Computed values

Calculations on an interface-adjacent O vacancy for o-Hf<sub>0.5</sub>Zr<sub>0.5</sub>O<sub>2</sub>(100) on a-SiO<sub>2</sub> (2.1 Å from interface 2 in a-SiO<sub>2</sub>, coordinated by 2 Si) with HSE06 (remark: one site in one model; a metastable level; this method missed its lab check; includes rebonding) yield a vertical level above valence band of orthorhombic Hf0.5Zr0.5O2 (charge +1 to 0) of 2.63 eV, a relaxation energy after the vertical transition (charge +1 to 0) of 2.07 eV and a mass-weighted displacement ΔQ between the charge states (+1/0) of 3.2 amu^½ Å.